Simulation summary

We ran LDA on ScInGaN<sub>3</sub> (space group P3m1) (+0.75% axial strain in the [0001] direction) and found that its calculated bandgap is 1.40 eV.